Simulation summary

r2SCAN+rVV10 run on trigonal CdCa2S3 (P-3m1, no. 164) finished: crystal density = 3.66 g/cc, formation energy with respect to competing phases = 28 meV/atom, cohesive energy (E_coh) = 4.39 eV atom⁻¹
LDA against the same mixture run on tetragonal HgTa8Se (P4mm, no. 99), compare: mixture finished: LDA energy relative to the mixture of competing phases = 59 meV/atom
r2SCANh run on tetragonal Ga2CuLiSe4 (I-4, no. 82) finished: mean atomic volume = 22.3 Å^3/atom
r²SCAN run on YHfSi (I4/mmm) finished: formation energy from the elements = -0.65 eV atom⁻¹